compound & symmetry & case & theory & remark & result \\
\hline
GeO (germanium monoxide) & Pca21, #29 & Mg_Ge center & r²SCAN+rVV10 with HSE06 band edges & further charges may be stable & zero phonon line (hole capture at charge -2) 1.89 eV; relaxation energy (hole capture at charge -2) 0.56 eV; mean phonon energy (hole capture at charge -2) 37 meV; emission peak if radiative (hole capture at charge -2) 1.33 eV; emission width at 300 K (hole capture at charge -2) 0.43 eV \\
NbFe2Pt & P4/mmm, #123 & - & r²SCAN + SOC & - & orbital moments (spins along c, Nb) -0.033 μB; orbital moments (spins along c, Fe) 0.050 μB; orbital moments (spins along c, Pt) -0.003 μB; orbital moments (spins along a, Fe) 0.053 μB; orbital moments (spins along a, Pt) -0.001 μB \\